Relaxed structures from a DFT study of these cases:
- N on O's site with added H near the interface of amorphous SiO2 on amorphous InGaZnO4 (model 2)
- N on O's site near the interface of amorphous SiO2 on amorphous InGaZnO4 (model 2)

They can include metastable forms and reference structures, such as a clean host or a free molecule. Learned potentials proposed many of the starting structures, and made any amorphous part.

A periodic cell (Ga20HIn20NO149Si35Zn20, charge +4), relaxed in r2SCAN:
246
Lattice="11 0 0 0 11 0 0 0 26.7144" pbc="T T T"
O 4.698 3.079 0.006
O 6.88 1.293 0.133
O 1.183 6.928 0.109
In 10.86 9.071 0.053
O 3.525 9.154 0.149
O 7.256 3.76 0.571
Zn 10.731 3.445 0.652
O 6.608 6.796 0.683
O 6.658 9.395 0.82
O 9.511 10.578 0.814
Zn 5.697 0.025 0.907
Zn 2.687 7.69 1.168
Ga 2.447 10.522 1.166
O 9.782 7.97 1.46
Zn 2.473 2.465 1.725
O 3.784 6.288 1.691
Zn 10.873 6.377 1.661
O 4.076 0.126 1.868
O 1.431 9.111 1.857
O 1.096 3.993 2.002
O 9.061 5.43 1.953
O 9.751 2.477 2.106
Zn 10.387 0.61 2.224
In 8.349 9.337 2.183
O 1.407 0.866 2.298
In 5.589 6.694 2.519
In 8.042 3.574 2.709
O 3.586 3.322 2.968
In 2.734 5.202 3.131
O 1.115 6.664 3.186
O 7.226 7.862 3.279
O 6.667 2.226 3.467
Ga 8.443 6.407 3.47
O 8.957 10.887 3.466
O 6.855 5.241 3.554
Ga 4.495 10.339 3.553
In 0.203 3.119 3.713
Ga 1.459 8.467 3.657
O 6.318 10.369 3.7
O 3.379 8.852 3.827
Zn 4.843 2.489 4.107
Zn 1.844 0.564 4.242
Ga 7.352 0.805 4.43
O 9.585 4.18 4.405
O 4.438 6.335 4.374
O 3.755 0.702 4.576
O 9.584 7.234 4.567
O 0.73 9.885 4.682
O 1.62 4.534 4.965
O 0.552 1.655 5.14
Zn 6.911 8.785 5.06
Ga 5.854 5.291 5.238
In 0.048 6.011 5.221
Zn 9.949 10.85 5.209
Ga 3.747 7.794 5.452
O 8.709 1.337 5.636
O 1.695 7.621 5.605
O 4.646 3.866 5.666
O 5.12 9.082 5.975
O 6.178 1.132 6.123
O 6.713 6.823 6.062
O 8.354 9.69 6.072
Ga 2.865 3.892 6.198
O 7.221 4.299 6.217
In 9.135 3.251 6.344
Ga 1.158 9.25 6.446
In 4.355 0.196 6.558
O 2.798 2.143 6.845
O 9.754 5.369 6.868
O 4.042 6.816 7.041
Zn 6.184 2.891 7.132
Ga 7.937 5.868 7.127
O 2.75 9.844 7.1
O 0.095 10.985 7.127
Ga 0.99 1.66 7.219
Zn 7.722 0.498 7.334
Zn 5.732 7.793 7.494
O 10.832 3.026 7.555
Ga 8.881 8.895 7.619
O 10.799 8.864 7.783
O 2.271 4.658 7.888
O 7.982 2.338 8.123
Zn 0.172 4.739 8.283
O 8.195 7.374 8.289
Ga 3.095 6.224 8.439
N 0.058 10.216 8.396
O 4.807 0.177 8.58
Zn 3.138 2.871 8.821
O 5.184 3.186 8.756
O 8.032 10.111 8.803
O 7.242 5.194 8.855
In 3.537 9.45 8.998
O 1.606 1.592 9.088
O 10.541 6.202 9.332
O 5.268 8.315 9.286
O 2.224 7.592 9.356
H 2.337 0.501 9.789
Ga 5.728 4.649 9.78
O 4.236 5.798 9.837
Ga 8.691 5.991 9.791
Ga 8.497 2.664 9.857
Zn 9.659 10.59 9.915
In 5.193 1.357 10.242
Ga 0.572 7.415 10.181
O 9.855 1.492 10.252
In 6.877 8.986 10.425
O 2.81 10.792 10.371
Ga 0.56 2.079 10.52
O 9.086 4.282 10.592
O 3.693 2.744 10.741
O 10.967 9.082 10.776
O 1.042 3.843 10.907
O 7.12 2.038 11.018
O 8.19 7.177 11.129
Ga 4.126 6.998 11.292
O 5.649 10.616 11.44
O 6.051 4.84 11.589
O 8.434 9.877 11.585
Ga 2.747 3.957 11.675
In 1.506 10.143 11.811
Zn 10.533 4.719 11.862
O 0.166 6.642 11.95
O 3.009 8.409 11.99
O 0.915 1.148 12.092
O 5.613 7.857 12.081
O 3.108 5.748 12.287
In 9.676 8.3 12.367
In 7.351 0.417 12.577
Zn 6.915 3.406 12.552
In 6.993 6.343 12.781
In 4.507 9.58 13.036
Zn 1.67 7.151 13.104
O 2.687 3.437 13.424
O 8.091 4.67 13.549
O 0.537 8.913 13.484
O 6.163 2.003 13.592
O 10.471 3.701 13.613
O 2.571 10.466 13.731
O 8.993 0.719 13.76
In 0.973 2.214 13.854
O 8.529 7.396 13.886
O 5.818 10.603 14.243
In 3.549 5.067 14.323
O 5.412 6.123 14.34
Si 9.23 4.139 14.606
Si 1.293 9.902 14.575
O 0.239 0.104 14.89
Si 5.664 1.119 14.868
O 2.248 6.631 14.986
Si 9.577 0.007 15.054
O 9.109 9.471 15.16
O 4.152 1.484 15.306
O 8.511 2.965 15.422
Si 8.358 8.071 15.372
O 4.202 8.207 15.477
Si 5.453 7.151 15.624
O 6.752 8.076 15.614
O 1.654 2.505 15.704
O 9.814 5.141 15.748
O 1.711 9.09 15.882
Si 2.694 7.82 16.046
O 6.644 1.288 16.139
Si 3.161 2.418 16.175
O 3.921 3.972 16.16
O 9.22 0.698 16.457
Si 8.108 1.864 16.527
O 8.975 7.346 16.649
O 5.202 6.182 16.891
Si 9.413 5.871 17.154
Si 4.725 4.725 17.434
O 2.763 7.49 17.598
O 3.128 1.98 17.703
O 5.969 3.831 17.855
O 8.204 5.116 17.913
O 8.148 2.466 18.01
O 10.595 6.073 18.22
O 0.713 0.799 18.409
Si 7.451 3.821 18.53
O 3.675 4.856 18.621
Si 1.978 1.779 18.818
Si 2.658 7.906 19.179
O 1.366 3.193 19.3
O 9.824 9.78 19.259
O 3.046 9.45 19.428
Si 10.837 0.037 19.562
Si 10.914 6.54 19.75
O 1.179 7.532 19.672
O 2.855 1.075 19.983
O 3.675 7.023 20.05
O 7.394 3.777 20.133
Si 3.828 5.429 20.144
O 9.936 1.122 20.39
O 9.751 7.428 20.46
Si 2.553 10.576 20.497
O 0.195 5.183 20.607
Si 9.298 8.975 20.612
O 0.957 10.437 20.581
Si 1.289 3.987 20.707
O 5.299 5.188 20.674
O 2.719 4.683 21.039
O 7.706 9 20.983
Si 6.506 4.39 21.343
Si 9.381 0.563 21.812
O 7.759 0.496 21.935
O 1.007 2.867 21.85
O 9.821 9.957 21.86
O 3.168 10.456 21.961
O 7.385 5.447 22.153
Si 7.225 9.964 22.222
O 5.865 3.243 22.289
O 5.633 9.825 22.319
O 10.011 1.5 22.977
Si 4.379 10.57 22.989
Si 0.442 2.23 23.203
O 4.863 1.056 23.391
O 8.844 7.314 23.381
O 9.559 4.866 23.462
Si 8.228 5.811 23.46
Si 5.283 2.586 23.618
O 7.8 9.648 23.728
O 1.318 1.147 24.081
O 3.911 3.287 24.218
O 0.465 3.416 24.31
O 3.829 9.871 24.343
O 0.839 5.968 24.408
Si 8.836 8.584 24.37
Si 10.715 4.809 24.55
O 6.414 2.761 24.793
O 7.396 5.565 24.804
O 10.265 9.131 24.836
O 3.033 7.35 24.999
O 5.489 8.209 25.408
Si 3.934 8.653 25.365
Si 1.959 6.263 25.524
Si 1.102 1.233 25.684
Si 3.414 3.431 25.736
O 8.127 8.071 25.792
O 2.704 4.862 25.974
O 10.148 4.824 26.109
O 10.658 1.789 26.23
O 2.312 2.274 26.316
Si 6.298 2.785 26.406
O 1.374 10.787 26.383
Si 6.667 8.145 26.48
Zn 8.835 1.057 26.569
In 8.19 5.571 26.659

A periodic cell (Ga20HIn20NO149Si35Zn20, charge +6), relaxed in r2SCAN:
246
Lattice="11 0 0 0 11 0 0 0 26.7144" pbc="T T T"
In 10.86 9.138 0.01
O 6.894 1.356 0.084
O 1.182 6.996 0.073
O 3.57 9.191 0.16
O 7.295 3.823 0.518
Zn 5.662 0.065 0.74
Zn 10.788 3.538 0.667
O 6.644 6.842 0.655
O 6.659 9.455 0.742
O 9.498 10.672 0.733
Zn 2.701 7.72 1.133
Ga 2.484 10.554 1.146
O 9.806 8.089 1.48
Zn 10.906 6.485 1.609
Zn 2.591 2.473 1.702
O 3.813 6.352 1.709
O 4.09 0.262 1.792
O 1.457 9.17 1.849
O 9.123 5.53 1.893
O 1.182 3.993 2.008
Zn 10.425 0.741 2.061
In 8.345 9.479 2.098
O 9.825 2.603 2.182
O 1.421 0.941 2.345
In 5.645 6.776 2.471
In 8.089 3.719 2.623
O 3.678 3.371 2.937
In 2.747 5.208 3.066
O 1.159 6.719 3.14
O 7.268 8.011 3.225
O 9.003 0.019 3.399
O 6.735 2.395 3.426
Ga 8.54 6.609 3.356
O 6.993 5.394 3.535
Ga 4.548 10.502 3.477
Ga 1.527 8.519 3.614
In 0.308 3.132 3.744
O 6.37 10.519 3.654
O 3.447 9.012 3.783
Zn 4.924 2.645 4.148
Zn 1.922 0.622 4.238
Ga 7.451 0.955 4.292
O 4.638 6.527 4.358
O 9.79 4.314 4.457
O 9.688 7.376 4.49
O 3.809 0.807 4.572
O 0.778 9.953 4.737
O 1.711 4.601 4.944
Zn 6.942 8.928 4.973
Zn 10.03 0.017 5.064
In 0.066 6.039 5.122
Ga 6.027 5.497 5.217
O 0.609 1.618 5.279
Ga 3.896 7.904 5.369
O 8.793 1.538 5.544
O 1.907 7.693 5.487
O 4.749 4.11 5.578
O 6.173 1.398 6.05
O 5.17 9.268 5.962
O 8.329 9.911 6.019
O 6.839 7.056 6.117
In 9.165 3.49 6.349
Ga 3.023 4.198 6.269
O 7.317 4.546 6.264
Ga 1.469 9.259 6.334
In 4.472 0.3 6.532
O 2.923 2.401 6.773
O 9.79 5.63 6.903
Zn 7.772 0.925 7.147
Ga 1.138 1.99 7.129
Zn 6.146 3.167 7.067
O 4.093 7.033 7.06
O 2.754 10.145 7.208
Ga 8.006 6.123 7.268
O 10.763 10.821 7.372
Zn 5.741 7.963 7.5
O 10.851 3.183 7.553
O 0.092 8.727 7.609
O 2.186 5.053 7.749
Ga 8.345 9.251 7.677
N 10.365 9.75 7.821
O 7.981 2.605 8.126
Zn 0.252 4.954 8.174
O 4.975 3.729 8.433
Ga 3.164 6.416 8.475
O 8.022 7.741 8.505
O 4.715 0.577 8.658
Zn 3.53 2.371 8.728
O 7.618 10.647 8.718
H 6.641 10.594 8.783
O 1.663 1.437 8.864
O 7.332 5.364 8.925
In 3.525 9.71 9.104
O 5.39 8.755 9.189
O 2.194 7.739 9.401
O 10.482 6.181 9.45
Ga 5.713 4.737 9.737
Ga 8.483 2.478 9.878
O 4.361 6.077 9.865
O 9.934 1.318 9.988
Ga 8.755 5.714 10.037
Ga 0.582 7.384 10.248
Ga 0.676 1.893 10.33
In 6.847 8.562 10.645
O 3.946 2.743 10.658
O 9.118 4.032 10.737
Zn 9.734 10.644 10.734
In 5.029 1.005 10.774
O 0.027 9.1 10.805
O 3.239 10.706 10.842
O 1.113 3.629 10.857
O 7.18 1.747 11.06
O 8.222 6.948 11.303
O 6.136 4.676 11.533
Ga 4.074 6.846 11.513
Ga 2.802 3.74 11.629
O 8.443 9.619 11.683
O 5.764 10.272 11.693
Zn 10.683 4.536 11.866
In 1.653 10.029 11.885
O 0.754 0.955 11.991
O 0.218 6.538 11.983
O 5.629 7.624 12.209
O 3.078 5.503 12.314
O 2.997 8.197 12.278
Zn 6.953 3.179 12.482
In 9.712 8.073 12.522
In 7.319 0.182 12.759
In 6.982 6.056 12.921
Zn 1.631 7.004 13.257
In 4.483 9.373 13.314
O 2.715 3.148 13.35
O 5.949 1.817 13.452
O 0.511 8.797 13.526
O 10.545 3.642 13.618
O 8.026 4.356 13.673
O 9.026 0.585 13.754
In 0.941 2.03 13.799
O 2.51 10.39 13.861
O 8.559 7.086 13.969
In 3.448 4.808 14.353
O 5.323 5.884 14.353
O 5.804 10.502 14.431
Si 9.301 3.991 14.652
Si 1.228 9.77 14.659
Si 5.574 1.074 14.875
O 9.02 9.283 14.989
O 0.16 10.948 15.002
O 2.216 6.423 15.07
Si 9.502 10.826 15.088
O 4.068 1.366 15.344
Si 8.313 7.883 15.382
O 4.159 8.042 15.407
O 8.888 2.712 15.514
O 6.695 7.876 15.523
O 1.591 2.433 15.649
Si 5.396 6.949 15.605
O 9.788 5.096 15.739
O 1.654 8.894 15.918
O 6.614 1.481 16.023
Si 2.671 7.654 16.087
Si 3.067 2.296 16.207
O 3.855 3.833 16.206
O 8.974 0.374 16.495
Si 8.121 1.748 16.553
O 8.92 7.274 16.714
O 5.159 6.041 16.901
Si 9.362 5.772 17.173
Si 4.668 4.596 17.48
O 2.843 7.418 17.638
O 3.013 1.856 17.72
O 8.121 4.981 17.824
O 5.899 3.695 17.913
O 8.109 2.343 18.033
O 10.508 5.951 18.271
O 0.618 0.736 18.437
Si 7.407 3.71 18.533
O 3.609 4.791 18.643
Si 1.879 1.711 18.861
Si 2.624 7.854 19.212
O 1.303 3.148 19.309
O 9.736 9.732 19.303
O 3.032 9.389 19.478
O 1.098 7.528 19.571
Si 10.772 10.964 19.606
Si 10.875 6.5 19.767
O 2.762 1.02 20.025
O 7.413 3.74 20.132
O 3.554 6.937 20.137
Si 3.797 5.354 20.171
O 9.916 1.073 20.447
O 9.715 7.377 20.494
Si 2.496 10.512 20.534
O 0.242 5.183 20.649
O 5.313 5.179 20.599
O 0.903 10.33 20.59
Si 1.277 3.936 20.725
Si 9.24 8.919 20.66
O 7.649 8.953 21.032
O 2.745 4.541 21.077
Si 6.516 4.405 21.308
O 0.943 2.814 21.848
Si 9.345 0.521 21.861
O 9.768 9.908 21.908
O 7.722 0.474 21.958
O 3.101 10.426 22.007
O 7.401 5.48 22.092
Si 7.169 9.949 22.241
O 5.856 3.286 22.267
O 5.578 9.839 22.334
O 9.972 1.454 23.038
Si 4.337 10.612 22.993
Si 0.401 2.209 23.217
O 4.816 1.111 23.345
O 9.559 4.885 23.44
Si 8.233 5.84 23.406
O 8.871 7.338 23.353
Si 5.263 2.63 23.586
O 7.741 9.64 23.757
O 1.304 1.155 24.102
O 3.905 3.347 24.201
O 0.447 3.419 24.302
Si 8.843 8.609 24.338
O 0.852 5.987 24.372
O 3.84 9.962 24.397
Si 10.724 4.83 24.516
O 7.381 5.602 24.742
O 6.405 2.801 24.755
O 10.257 9.196 24.804
O 3.025 7.415 24.984
O 5.495 8.22 25.374
Si 3.949 8.697 25.355
Si 1.959 6.311 25.488
Si 1.119 1.293 25.698
Si 3.426 3.496 25.72
O 8.164 8.067 25.777
O 2.705 4.922 25.972
O 10.173 4.867 26.085
O 10.682 1.85 26.281
O 2.34 2.321 26.313
Zn 8.824 1.105 26.404
Si 6.312 2.854 26.365
Si 6.685 8.178 26.43
O 1.374 10.844 26.412
In 8.219 5.632 26.571
O 4.718 3.156 26.702

A periodic cell (Ga20HIn20NO149Si35Zn20, charge +6), relaxed in r2SCAN:
246
Lattice="11 0 0 0 11 0 0 0 26.7144" pbc="T T T"
O 4.677 3.074 0
In 10.823 9.061 0.03
O 6.838 1.253 0.073
O 1.165 6.939 0.08
O 3.563 9.164 0.138
Zn 10.77 3.438 0.634
O 7.257 3.712 0.573
O 6.645 6.758 0.653
O 9.459 10.587 0.748
Zn 5.598 10.96 0.719
O 6.597 9.354 0.779
Zn 2.702 7.683 1.101
Ga 2.448 10.508 1.147
O 9.78 8.011 1.525
Zn 10.879 6.389 1.587
Zn 2.566 2.419 1.685
O 3.785 6.29 1.674
O 4.068 0.154 1.839
O 1.442 9.099 1.837
O 9.105 5.422 1.904
O 1.166 3.936 1.983
Zn 10.379 0.634 2.096
O 9.811 2.5 2.13
In 8.286 9.397 2.109
O 1.399 0.872 2.338
In 5.612 6.665 2.46
In 8.098 3.587 2.691
O 3.633 3.295 2.967
In 2.732 5.159 3.057
O 1.115 6.629 3.145
O 7.216 7.896 3.226
Ga 8.495 6.51 3.328
O 8.941 10.928 3.405
O 6.938 5.269 3.51
Ga 4.521 10.366 3.513
O 6.751 2.277 3.562
Ga 1.482 8.421 3.594
In 0.307 3.023 3.69
O 6.337 10.383 3.748
O 3.396 8.879 3.819
Zn 4.9 2.513 4.108
Zn 1.895 0.539 4.242
O 4.531 6.332 4.341
O 9.725 4.111 4.432
Ga 7.396 0.814 4.469
O 9.611 7.215 4.527
O 3.8 0.702 4.591
O 0.734 9.844 4.697
O 1.696 4.529 4.945
Zn 6.891 8.768 5.009
In 0.008 5.89 5.116
Zn 9.925 10.689 5.058
O 0.674 1.64 5.241
Ga 5.97 5.303 5.184
Ga 3.829 7.746 5.383
O 1.798 7.557 5.542
O 8.814 1.226 5.715
O 4.751 3.91 5.667
O 5.119 9.076 5.999
O 8.437 9.582 5.988
O 6.766 6.838 6.078
O 6.246 1.155 6.166
Ga 2.978 4.011 6.192
O 7.306 4.31 6.197
In 9.179 3.228 6.338
Ga 1.357 9.142 6.327
In 4.42 0.206 6.563
O 2.929 2.252 6.852
O 9.801 5.39 6.861
O 4.035 6.814 7.035
Zn 6.189 2.969 7.133
Ga 7.996 5.863 7.133
O 0.184 0.025 7.231
Ga 1.119 1.881 7.158
O 2.691 9.989 7.182
Zn 7.753 0.624 7.418
Zn 5.724 7.739 7.478
O 10.842 3.069 7.596
Ga 8.626 8.912 7.617
O 10.915 9.042 7.789
O 2.292 4.697 7.891
O 8.004 2.434 8.144
N 10.839 10.292 8.155
Zn 0.195 4.812 8.271
O 8.262 7.363 8.327
Ga 3.095 6.262 8.465
O 4.839 0.195 8.598
Zn 3.193 2.904 8.83
O 5.218 3.224 8.782
O 8.13 10.219 8.812
O 7.263 5.231 8.863
O 1.629 1.601 9.027
In 3.621 9.453 9.017
O 5.349 8.335 9.245
O 2.184 7.653 9.312
O 10.545 6.242 9.353
H 2.318 0.483 9.732
Ga 5.745 4.696 9.792
Ga 8.707 5.982 9.842
Ga 8.512 2.678 9.892
O 4.245 5.856 9.864
O 9.886 1.477 10.176
Ga 0.574 7.436 10.231
Zn 9.512 10.611 10.242
In 5.217 1.361 10.28
O 2.727 10.743 10.315
Ga 0.589 2.077 10.484
O 9.104 4.282 10.625
In 6.801 8.914 10.584
O 3.684 2.71 10.743
O 10.915 9.136 10.754
O 1.052 3.838 10.89
O 7.148 1.999 11.046
O 8.173 7.165 11.171
Ga 4.101 6.947 11.397
O 5.592 10.588 11.489
O 6.051 4.827 11.6
Ga 2.741 3.91 11.702
O 8.361 9.835 11.68
In 1.502 10.147 11.838
Zn 10.563 4.701 11.891
O 0.169 6.659 11.966
O 2.987 8.386 12.03
O 0.896 1.15 12.071
O 5.591 7.831 12.139
O 3.072 5.703 12.327
In 9.67 8.267 12.433
Zn 6.904 3.382 12.577
In 7.262 0.4 12.676
In 6.984 6.294 12.841
Zn 1.651 7.135 13.167
In 4.457 9.537 13.167
O 2.677 3.386 13.438
O 0.516 8.917 13.481
O 6.08 2.011 13.604
O 10.482 3.711 13.624
O 8.079 4.623 13.567
O 8.973 0.718 13.745
O 2.534 10.47 13.755
In 0.949 2.189 13.872
O 8.529 7.331 13.915
O 5.371 6.09 14.339
O 5.796 10.618 14.292
In 3.503 5.018 14.376
Si 9.236 4.128 14.628
Si 1.253 9.901 14.599
O 0.197 0.101 14.897
Si 5.608 1.145 14.91
O 2.225 6.612 15.017
O 9.074 9.448 15.084
Si 9.53 10.995 15.051
O 4.09 1.462 15.334
O 8.563 2.924 15.432
Si 8.337 8.05 15.384
O 4.176 8.204 15.429
Si 5.422 7.129 15.617
O 6.725 8.05 15.584
O 1.613 2.513 15.723
O 9.793 5.16 15.748
O 1.678 9.072 15.887
Si 2.678 7.816 16.065
O 6.603 1.349 16.154
Si 3.112 2.405 16.215
O 3.892 3.948 16.19
O 9.14 0.635 16.465
Si 8.091 1.859 16.549
O 8.962 7.364 16.671
O 5.154 6.176 16.883
Si 9.396 5.878 17.168
Si 4.697 4.72 17.461
O 2.791 7.52 17.613
O 3.092 1.961 17.734
O 5.949 3.834 17.869
O 8.172 5.122 17.894
O 8.143 2.474 18.02
O 10.577 6.063 18.23
O 0.68 0.797 18.426
Si 7.438 3.829 18.535
O 3.641 4.867 18.634
Si 1.938 1.778 18.852
Si 2.646 7.922 19.202
O 1.335 3.203 19.307
O 9.791 9.781 19.267
O 3.035 9.462 19.459
Si 10.808 0.031 19.578
O 1.154 7.548 19.649
Si 10.899 6.547 19.757
O 2.81 1.085 20.025
O 7.397 3.792 20.135
O 3.641 7.025 20.082
Si 3.804 5.431 20.162
O 9.913 1.12 20.409
O 9.731 7.426 20.465
Si 2.519 10.58 20.526
O 0.191 5.2 20.625
Si 9.27 8.97 20.616
O 0.924 10.423 20.596
Si 1.271 3.992 20.716
O 5.289 5.197 20.657
O 7.677 8.993 20.982
O 2.709 4.667 21.059
Si 6.5 4.413 21.33
Si 9.352 0.557 21.825
O 7.731 0.496 21.948
O 0.975 2.864 21.85
O 9.785 9.948 21.874
O 3.125 10.463 21.997
O 7.38 5.483 22.128
Si 7.194 9.962 22.211
O 5.867 3.269 22.282
O 5.602 9.832 22.303
O 9.986 1.485 23
Si 4.365 10.591 22.983
Si 0.422 2.214 23.196
O 4.858 1.075 23.384
Si 8.226 5.825 23.433
O 8.875 7.314 23.375
O 9.534 4.846 23.464
Si 5.276 2.606 23.598
O 7.759 9.634 23.727
O 1.305 1.13 24.074
O 3.9 3.302 24.202
O 0.457 3.397 24.313
Si 8.833 8.597 24.344
O 0.825 5.961 24.378
O 3.858 9.901 24.365
Si 10.71 4.794 24.526
O 6.402 2.789 24.783
O 7.373 5.595 24.772
O 10.25 9.178 24.818
O 3.006 7.368 24.99
Si 3.944 8.648 25.338
O 5.48 8.145 25.377
Si 1.942 6.262 25.489
Si 1.09 1.226 25.669
Si 3.398 3.436 25.714
O 8.148 8.08 25.785
O 2.684 4.867 25.965
O 10.164 4.815 26.1
O 10.642 1.77 26.232
O 2.304 2.265 26.305
Zn 8.793 1.014 26.405
Si 6.276 2.766 26.39
Si 6.671 8.1 26.433
O 1.354 10.786 26.397
In 8.187 5.5 26.602

A periodic cell (Ga20HIn20NO149Si35Zn20, charge +6), relaxed in r2SCAN:
246
Lattice="11 0 0 0 11 0 0 0 26.7144" pbc="T T T"
O 4.673 3.095 0.007
In 10.83 9.08 0.023
O 6.833 1.271 0.097
O 1.16 6.954 0.101
O 3.567 9.199 0.154
Zn 10.751 3.473 0.639
O 7.253 3.735 0.572
O 6.634 6.773 0.643
O 9.465 10.611 0.738
Zn 5.587 10.971 0.727
O 6.602 9.375 0.774
Zn 2.696 7.717 1.113
Ga 2.448 10.545 1.161
O 9.797 8.038 1.525
Zn 10.888 6.417 1.626
Zn 2.546 2.471 1.679
O 3.771 6.312 1.675
O 4.065 0.189 1.863
O 9.1 5.452 1.907
O 1.44 9.142 1.853
O 1.146 3.998 1.985
Zn 10.369 0.673 2.085
O 9.801 2.538 2.149
In 8.301 9.411 2.092
O 1.39 0.918 2.36
In 5.607 6.687 2.445
In 8.07 3.615 2.686
O 3.604 3.316 2.984
In 2.727 5.196 3.078
O 1.125 6.697 3.199
O 7.213 7.925 3.208
Ga 8.488 6.534 3.337
O 8.922 10.955 3.39
O 6.931 5.301 3.516
Ga 4.504 10.407 3.534
O 6.715 2.312 3.574
Ga 1.49 8.49 3.615
In 0.296 3.079 3.692
O 3.392 8.91 3.821
O 6.311 10.41 3.81
Zn 4.869 2.58 4.16
Zn 1.899 0.598 4.257
O 4.53 6.378 4.322
O 9.719 4.165 4.444
Ga 7.392 0.856 4.465
O 9.613 7.262 4.52
O 3.791 0.716 4.664
O 0.741 9.893 4.75
O 1.683 4.581 4.947
Zn 6.894 8.79 4.994
Zn 9.903 10.728 5.047
In 10.989 5.92 5.133
O 0.659 1.683 5.245
Ga 5.957 5.358 5.195
Ga 3.817 7.758 5.387
O 1.847 7.647 5.636
O 8.82 1.312 5.668
O 4.731 3.981 5.681
O 6.782 6.918 6.046
O 5.025 9.138 6.031
O 8.397 9.645 5.97
O 6.283 1.194 6.215
O 7.284 4.377 6.211
Ga 2.972 4.178 6.269
In 9.171 3.308 6.357
Ga 1.256 9.164 6.402
In 4.53 0.167 6.576
O 2.889 2.404 6.852
O 9.775 5.463 6.871
O 4.127 6.779 6.994
Ga 1.086 2.011 7.093
O 10.793 0.141 7.229
Zn 6.217 3.021 7.173
Ga 7.976 5.926 7.155
Zn 7.854 0.68 7.404
O 2.467 10.193 7.406
Zn 5.74 7.789 7.472
O 10.835 3.159 7.632
Ga 8.644 8.939 7.581
O 10.83 9.084 7.742
O 2.186 4.968 7.797
H 2.075 10.949 7.97
O 8.05 2.486 8.127
N 10.692 10.37 8.159
Zn 0.238 4.911 8.274
O 8.201 7.436 8.352
Ga 3.146 6.373 8.459
O 4.521 0.464 8.632
O 1.593 1.267 8.829
Zn 3.384 2.336 8.77
O 5.292 3.216 8.84
O 8.197 10.272 8.774
O 7.317 5.253 8.874
O 5.459 8.597 9.126
O 10.579 6.358 9.322
O 2.251 7.795 9.279
In 3.671 9.586 9.33
Ga 5.776 4.731 9.785
O 4.344 5.973 9.815
Ga 8.78 5.986 9.846
Ga 8.605 2.701 9.872
O 9.95 1.464 10.08
Ga 0.696 1.951 10.348
Ga 0.672 7.461 10.25
Zn 9.586 10.609 10.258
In 5.356 1.384 10.414
In 6.952 8.848 10.536
O 9.21 4.3 10.582
O 3.661 2.54 10.696
O 0.025 9.151 10.743
O 1.101 3.725 10.77
O 7.287 2.051 11.069
O 3.341 10.572 11.055
O 8.232 7.135 11.184
O 5.929 10.595 11.36
Ga 4.143 6.838 11.486
Ga 2.758 3.77 11.65
O 6.067 4.832 11.597
O 8.511 9.787 11.681
Zn 10.668 4.626 11.857
O 0.237 6.608 11.945
In 1.522 10.147 11.875
O 0.876 1.114 12.007
O 5.633 7.845 12.034
O 2.962 8.16 12.141
O 3.132 5.517 12.278
In 9.736 8.208 12.449
Zn 6.956 3.387 12.585
In 7.399 0.363 12.689
In 4.41 9.686 12.818
In 6.983 6.309 12.857
Zn 1.66 7.087 13.228
O 2.665 3.268 13.395
O 6.082 1.971 13.519
O 0.509 8.87 13.503
O 10.497 3.678 13.604
O 8.099 4.631 13.565
O 9.072 0.712 13.768
In 0.93 2.109 13.848
O 2.519 10.425 13.805
O 8.541 7.317 13.918
O 5.743 10.58 14.146
In 3.49 4.923 14.339
O 5.326 6.088 14.294
Si 9.255 4.11 14.616
Si 1.264 9.825 14.638
Si 5.597 1.086 14.819
O 0.221 0.034 14.954
O 2.222 6.504 15.038
O 9.027 9.439 15.111
Si 9.564 10.956 15.091
O 4.099 1.428 15.291
O 8.558 2.909 15.412
Si 8.315 8.024 15.388
O 4.14 8.137 15.538
Si 5.388 7.093 15.61
O 6.706 7.999 15.568
O 1.607 2.464 15.693
O 9.814 5.131 15.745
O 1.631 8.954 15.914
O 6.629 1.263 16.044
Si 2.655 7.715 16.1
Si 3.107 2.344 16.183
O 3.883 3.889 16.171
O 9.162 0.628 16.481
Si 8.08 1.825 16.511
O 8.946 7.327 16.669
O 5.185 6.09 16.855
Si 9.384 5.842 17.161
Si 4.688 4.661 17.441
O 3.077 1.892 17.7
O 2.716 7.406 17.653
O 5.923 3.763 17.874
O 8.156 5.065 17.86
O 8.097 2.417 17.992
O 10.546 6.035 18.246
O 0.665 0.741 18.419
Si 7.419 3.781 18.516
O 3.634 4.821 18.617
Si 1.93 1.722 18.826
Si 2.608 7.859 19.224
O 1.327 3.148 19.287
O 9.777 9.736 19.284
O 3.009 9.401 19.466
Si 10.795 10.988 19.581
O 1.12 7.512 19.705
Si 10.87 6.504 19.776
O 2.807 1.033 19.999
O 7.404 3.765 20.12
Si 3.796 5.378 20.146
O 3.613 6.969 20.101
O 9.904 1.083 20.408
O 9.698 7.38 20.49
Si 2.507 10.536 20.519
O 0.176 5.144 20.621
O 5.285 5.155 20.638
Si 9.252 8.931 20.633
O 0.911 10.393 20.606
Si 1.263 3.94 20.694
O 2.705 4.603 21.041
O 7.659 8.969 21.004
Si 6.508 4.394 21.312
Si 9.346 0.53 21.827
O 0.968 2.816 21.836
O 9.77 9.918 21.888
O 7.724 0.48 21.951
O 3.115 10.442 21.993
O 7.38 5.475 22.108
Si 7.182 9.951 22.222
O 5.885 3.261 22.288
O 5.591 9.828 22.326
O 9.978 1.46 23.005
Si 4.348 10.595 22.981
Si 0.411 2.199 23.191
O 4.834 1.084 23.373
O 9.534 4.857 23.45
Si 8.217 5.824 23.416
O 8.862 7.317 23.372
Si 5.274 2.607 23.596
O 7.748 9.635 23.744
O 1.297 1.132 24.088
O 3.905 3.317 24.206
O 0.448 3.4 24.294
Si 8.83 8.597 24.342
O 0.823 5.971 24.391
O 3.838 9.926 24.377
Si 10.707 4.799 24.514
O 6.396 2.777 24.79
O 7.366 5.589 24.758
O 10.249 9.176 24.816
O 2.992 7.396 25.016
Si 3.934 8.676 25.349
O 5.471 8.172 25.38
Si 1.935 6.279 25.504
Si 1.083 1.252 25.679
Si 3.4 3.457 25.714
O 8.147 8.075 25.788
O 2.686 4.887 25.97
O 10.152 4.822 26.087
O 10.636 1.796 26.247
O 2.299 2.292 26.312
Zn 8.783 1.031 26.394
Si 6.271 2.78 26.397
Si 6.667 8.118 26.429
O 1.349 10.815 26.417
In 8.186 5.525 26.587
